Calculated properties

## zirconium titanate (#12), substitutional N impurity at the O site (N_O) (site 1 of 4), substitution level 1/24
PBEsol results
length of lattice vector a: 10.85 Å
cell parameter along the b axis: 3.881 Å
c lattice constant: 7.815 Å
average bond length at the dopant site (3 nearest neighbors): 2.032 Å
relative change in volume per atom: 0.307 %